Crystal  Case  Theory  Remark  Result
an N dangling bond (backed by three Ga) near the interface of SiO2 on the polar faces of Al0.25Ga0.75N  0.9 Å into the Al0.25Ga0.75N from interface 2, the N face, (000-1), of Al0.25Ga0.75N against SiO2, total charge 0, reaction: N• + H2 → N-H + H  LC-ωPBE  one path at one site in one model; a route with other bond changes is lower; a higher saddle may be missing; not checked against measurements  forward reaction barrier 1.12 eV; E_a,rev 1.64 eV
trivalent carbon defect bonded to three silicon atoms near the interface of SiO2 on the polar faces of 4H-SiC  0.8 Å into the 4H-SiC from interface 2, the C face, (000-1), of 4H-SiC against SiO2, total charge 0, reaction: C-F + H2O → C-OH + HF  HSE  one path at one site in one model; the reactants have a lower arrangement; not checked against measurements  forward reaction barrier 3.70 eV; ΔE = E_final − E_initial -0.18 eV
a regular O atom near the interface of amorphous Al2O3 on amorphous InGaZnO4  3.8 Å into the amorphous InGaZnO4 from interface 1, total charge +1, reaction: O-H → H on another O, sought towards the channel's middle  HISS  one path at one site in one model; the reactants have a lower arrangement; not checked against measurements  forward reaction barrier 0.57 eV; ΔE = E_final − E_initial -0.59 eV
oxygen vacancy near the a-Al2O3/β-Ga2O3(-201) interface  1.1 Å into the amorphous Al2O3 from interface 1, total charge +2, reaction: H in the O vacancy + H on a nearby anion → the vacancy + H2  HSE  one path at one site in one model; the reactants have a lower arrangement; not checked against measurements  forward reaction barrier 0.48 eV
silicon dangling bond with two N neighbors and one O neighbor, near the interface between Si(001) and Si2N2O  3.5 Å into the amorphous Si2N2O from interface 1, total charge 0, reaction: Si• + H2 → Si-H + H  HSE  one path at one site in one model; not checked against measurements  forward reaction barrier 0.24 eV; E_a,rev 0.08 eV; ΔE = E_final − E_initial 0.15 eV
threefold-coordinated Ga atom with one dangling bond and three N neighbours, near the interface between Al2SiO5 and GaN(0001)  0.9 Å into the GaN from interface 1, the Ga face, (0001), of GaN against Al2SiO5, total charge 0, reaction: Ga• + HF → Ga-F + H  RPBE  one path at one site in one model; the start is hardly a minimum; not checked against measurements  forward reaction barrier 0.01 eV; ΔE = E_final − E_initial -0.56 eV
regular O atom near the a-Al2O3/a-In3GaZn2O8 interface  2.8 Å into the amorphous In3GaZn2O8 from interface 2, total charge +1, reaction: O-H → H on another O, sought towards the channel's middle  HSE  one path at one site in one model; not checked against measurements  forward reaction barrier 0.12 eV; E_a,rev 0.19 eV; ΔE = E_final − E_initial -0.06 eV
interfacial O vacancy in the SiO2/Si(001) model 2  1.4 Å into the Si from interface 1, total charge 0, reaction: Si-Si + H2 → Si-H + H-Si  RPBE  one path at one site in one model; may include a change elsewhere in the stack; the reactants have a lower arrangement; not checked against measurements  forward reaction barrier 2.01 eV; ΔE = E_final − E_initial 0.34 eV
normal Zn-O bond near the interface of a-HfO2 on a-InGaZnO4  0.4 Å into the amorphous HfO2 from interface 1, total charge 0, reaction: Zn-O + H2O → Zn-OH + H-O  r²SCAN  one path at one site in one model; not checked against measurements  forward reaction barrier 1.38 eV; E_a,rev 1.52 eV; ΔE = E_final − E_initial -0.15 eV
•N=Si2 center near the interface of Si3N4 on Si(001)  0.4 Å into the Si from interface 1, total charge 0, reaction: N• + H2 → N-H + H  LC-ωPBE  one path at one site in one model; the released atom ends up bonded, not free; the reactants have a lower arrangement; not checked against measurements  forward reaction barrier 0.50 eV
regular O atom near the interface of amorphous SiO2 on β-Ga2O3(-201)  0.4 Å into the amorphous SiO2 from interface 2, total charge +1, reaction: O-H → H on another O, sought towards the channel's middle  r²SCAN  one path at one site in one model; not checked against measurements  forward reaction barrier 0.62 eV; E_a,rev 0.19 eV; ΔE = E_final − E_initial 0.43 eV
an O vacancy near the interface of GeO2 on Ge(001)  0.6 Å into the amorphous GeO2 from interface 1, total charge 0, reaction: Ge-Ge + H2O → Ge-OH + H-Ge  HSE  one path at one site in one model; an end point may not be fully relaxed; may include a change elsewhere in the stack; not checked against measurements  forward reaction barrier 0.43 eV; E_a,rev 0.98 eV; ΔE = E_final − E_initial -0.54 eV
O vacancy near the SiO2/Si0.75Ge0.25(001) interface, with Si0.75Ge0.25 strained to Si  0.9 Å into the Si0.75Ge0.25 from interface 1, total charge 0, reaction: Si-Si + H2O → Si-OH + H-Si  r²SCAN  one path at one site in one model; not checked against measurements  forward reaction barrier 0.97 eV; E_a,rev 1.63 eV; ΔE = E_final − E_initial -0.66 eV
vacant N site near the interface of Si3N4 on both polar faces of GaN  3.4 Å into the amorphous Si3N4 from interface 1, the Ga face, (0001), of GaN against Si3N4, total charge +1, reaction: the N vacancy + H2 → 2 H on its cations  r²SCAN  one path at one site in one model; not checked against measurements  forward reaction barrier 0.74 eV; E_a,rev 1.65 eV; ΔE = E_final − E_initial -0.91 eV
regular O atom near the a-HfO2/a-InGa3Zn2O8 interface  0.7 Å into the amorphous InGa3Zn2O8 from interface 1, total charge +1, reaction: O-H → H on another O, sought towards the channel's middle  HSE  one path at one site in one model; not checked against measurements  forward reaction barrier 0.72 eV; E_a,rev 0.60 eV; ΔE = E_final − E_initial 0.12 eV
regular O atom near the a-HfO2/a-In2O3 interface  3.2 Å into the amorphous HfO2 from interface 1, total charge +1, reaction: O-H → H on another O, sought towards the channel's middle  r²SCAN  one path at one site in one model; not checked against measurements  forward reaction barrier 0.45 eV; E_a,rev 0.88 eV; ΔE = E_final − E_initial -0.43 eV